| formula | symmetry | system | method | remark | result | expt. |
|---|---|---|---|---|---|---|
| Sc2TiSiO7 | Cm | - | r2SCAN | without LO-TO splitting | highest phonon wavenumber at q = 0 (without LO–TO splitting) 1016 cm^-1 | - |
| Ge3Si3N8 | Cc | - | MACE-MPA-0 (machine-learned potential) | - | formation energy per atom -0.62 eV per atom | - |
| GaBAs2 (11-20) surface | P3m1 | 7.4 Å thick | PBE | - | ionization potential 5.05 eV | - |
| TaMn2 Laves phase | - | - | PBEsol | - | cell parameter a 4.747 angstrom; c-axis length 7.791 angstrom | a = 4.87, c = 7.96 Å (C14) |